| Compound | Symmetry | Theory | Remark | Result |
|---|---|---|---|---|
| Ga4Ir3Mn | Im-3m | r²SCAN | not the ground state | formation energy -0.33 eV per atom |
| Cu2HgIn2S5 | Cm | PBEsol | - | formation energy -0.46 eV per atom |
| NbHfCdC | P2/m | r2SCAN+SOC | - | density of states within about 0.2 eV of the Fermi level 0.505 states/eV per atom |
| C6H2B2Cl2O4 | P-1 | r2SCAN+D4 | - | formation energy -0.86 eV per atom |